Calculated properties

1. Sc7RhCl12 (R-3): DFT-r2SCAN site-projected magnetic moment of Rh 0.04 μ_B
2. AgMnLaSi<sub>2</sub> (I-4m2, tetragonal): DFT-r2SCAN site-projected magnetic moment of La 0.04 μ_B, site-projected magnetic moment of Mn 3.79 μ_B, site-projected magnetic moment of Si -0.05 μ_B
3. RhFe<sub>4</sub>Nb (F-43m, cubic): DFT-r2SCAN site-projected magnetic moment of Nb -0.72 μ_B, site-projected magnetic moment of Fe 2.64 μ_B, site-projected magnetic moment of Rh 0.78 μ_B
4. CoCr(PO4)2 (P21/m): r2SCAN+U site-projected magnetic moment of Co 2.96 μ_B, site-projected magnetic moment of Cr -2.38 μ_B